{"compound": "Si-I", "system": "chlorine–carbon defect pair (Cl_i–C_Si), charge +1, C1 symmetry, atom: the defect's Cl, with 2 Si as neighbours", "method": "r²SCAN", "highest single-atom vibrational wavenumber with all other atoms frozen [1/cm]": 404, "ν̃_E (intermediate-stiffness axis, all other atoms fixed) [1/cm]": 220, "ν̃_E (softest axis, all other atoms fixed) [1/cm]": 87}
{"compound": "4H-SiC", "system": "interstitial nitrogen (N_i), 4H polytype, charge 0, Cs symmetry, atom: the defect's N, with 1 C and 2 Si as neighbours", "method": "r²SCAN", "highest single-atom vibrational wavenumber with all other atoms frozen [1/cm]": 993, "ν̃_E (intermediate-stiffness axis, all other atoms fixed) [1/cm]": 931, "ν̃_E (softest axis, all other atoms fixed) [1/cm]": 327}